Computed values

wurtzite AlN, complex formed by a Hf atom occupying an Al lattice site and a N monovacancy, charge 0, spin 1, about Cs symmetry, nucleus: N with 4 Al at 1.87 to 1.91 Å, 3.57 Å from the atom with the most spin, mean of 2 alike / r2SCAN on HSE06 geometries (remark: in a test radical the isotropic part was over 25% off the all-electron value) / isotropic part of the nitrogen-14 hyperfine tensor 11.1 MHz / ¹⁴N anisotropic hyperfine constant b (A∥ = a + 2b) 1.38 MHz